According to r2SCAN, SnZrO3 (space group P4mm) (+1% uniaxial strain along [110], other dimensions held) has a shortest Sn–X distance (X in the first shell) of 2.434 Å and a d_max from Sn to its first coordination shell of 2.434 Å.
According to HSE06, Cd1 Cu4 S8 Sn2 Zn1 (space group C2) has a shortest Sn–X distance (X in the first shell) of 2.406 Å and a d_max from Sn to its first coordination shell of 2.435 Å.
According to r2SCAN+rVV10, Bi1 S1 Sn1 (space group C2/m) has a shortest Sn–X distance (X in the first shell) of 2.435 Å and a d_max from Sn to its first coordination shell of 2.435 Å.
At the r2SCAN level, Cu4SnGeTe6 (space group Cm) shows a shortest Sn–X distance (X in the first shell) of 2.766 Å and a d_max from Sn to its first coordination shell of 2.861 Å.
At the PBEsol level, Ag4 Au1 Cu1 Sn4 (space group Pm) shows a shortest Sn–X distance (X in the first shell) of 2.680 Å and a d_max from Sn to its first coordination shell of 3.262 Å.
At the r2SCAN+rVV10 level, O4 Sn3 (space group P2₁/c) shows a shortest Sn–X distance (X in the first shell) of 2.066 Å and a d_max from Sn to its first coordination shell of 2.115 Å.
According to HSE06+D3, SnF4 (space group C2/c) has a shortest Sn–X distance (X in the first shell) of 2.071 Å and a d_max from Sn to its first coordination shell of 2.113 Å.
At the r2SCAN level, Ni3 Pd3 Sn2 (space group P2₁/m) shows a shortest Sn–X distance (X in the first shell) of 2.561 Å and a d_max from Sn to its first coordination shell of 3.249 Å.
According to HSE06, Pb3 S4 Sn1 (space group C2/c) ([001] axis strained uniaxially by -1%) (remark: doubtful: the cell may not be fully relaxed) has a shortest Sn–X distance (X in the first shell) of 2.886 Å and a d_max from Sn to its first coordination shell of 2.966 Å.
At the PBEsol level, SnAu2SbBi2 (space group Cm) shows a shortest Sn–X distance (X in the first shell) of 2.803 Å and a d_max from Sn to its first coordination shell of 3.479 Å.